Simulation summary

1. tetragonal Y4Ru3Au (P4/mmm): DFT-r2SCAN field gradient Vzz (Au) 3.51 ×10²¹ V/m², field gradient's asymmetry (Au) 0.00, quadrupole coupling size (Au) 46.4 MHz, highest NQR line (Au) 23.2 MHz
2. rhombohedral Y4Rh2Au (R-3m): DFT-r2SCAN field gradient Vzz (Au) -0.56 ×10²¹ V/m², field gradient's asymmetry (Au) 0.00, quadrupole coupling size (Au) 7.42 MHz, highest NQR line (Au) 3.71 MHz
3. rhombohedral SrPdAuZn (R3m): DFT-r2SCAN field gradient Vzz (Au) 22.8 ×10²¹ V/m², field gradient's asymmetry (Au) 0.00, quadrupole coupling size (Au) 302 MHz, highest NQR line (Au) 151 MHz
4. tetragonal La2Pt3AuZn4 (P-4m2): DFT-r2SCAN field gradient Vzz (Au) 12.2 ×10²¹ V/m², field gradient's asymmetry (Au) 0.00
5. orthorhombic Ag5Au2Zn (Pbam): DFT-r2SCAN field gradient Vzz (Au) -4.31 ×10²¹ V/m², field gradient's asymmetry (Au) 0.02, quadrupole coupling size (Au) 57.0 MHz, highest NQR line (Au) 28.5 MHz
6. tetragonal Sr2Rh4PtSn3 (P-4m2): DFT-r2SCAN field gradient Vzz (Pt) 1.99 ×10²¹ V/m², field gradient's asymmetry (Pt) 0.00
7. trigonal FeAlIrO6 (P-31c): r2SCAN+U field gradient Vzz (Ir) 6.26 ×10²¹ V/m², field gradient's asymmetry (Ir) 0.00, quadrupole coupling size (Ir) 124 MHz, highest NQR line (Ir) 61.8 MHz
8. orthorhombic PtZnSi (Pnma): DFT-r2SCAN field gradient Vzz (Pt) -19.5 ×10²¹ V/m², field gradient's asymmetry (Pt) 0.16
9. orthorhombic Cu2AuSn (Ama2): DFT-r2SCAN field gradient Vzz (Au) 7.34 ×10²¹ V/m², field gradient's asymmetry (Au) 0.33, quadrupole coupling size (Au) 97.1 MHz, highest NQR line (Au) 49.4 MHz
10. orthorhombic PtAgZn2 (Pmmm): DFT-r2SCAN field gradient Vzz (Pt) -14.6 ×10²¹ V/m², field gradient's asymmetry (Pt) 0.73
11. Ir2ZnIn (P4/mmm): DFT-r2SCAN field gradient Vzz (Ir) 0.43 ×10²¹ V/m², field gradient's asymmetry (Ir) 0.00, quadrupole coupling size (Ir) 8.53 MHz, highest NQR line (Ir) 4.27 MHz
12. YHf2Ir3 (P4/mmm): DFT-r2SCAN field gradient Vzz (Hf) 3.80 ×10²¹ V/m², quadrupole coupling size (Hf) 309 MHz, highest NQR line (Hf) 66.3 MHz